Computed values

| compound | functional | remark | adatom adsorption energy E_ads (gas-phase atom as zero, negative if bound) [eV] |
|---|---|---|---|
| rhodium adatom on copper (111) | r2SCAN+rVV10 | this method missed its lab check on metal adatoms; functionals disagree on its spin | -3.467 |
| a single Ru adatom on one layer of pseudomorphic Pt on Ru(0001) | r2SCAN+rVV10 | this method missed its lab check on metal adatoms; the added element's arrangement is assumed | -3.877 |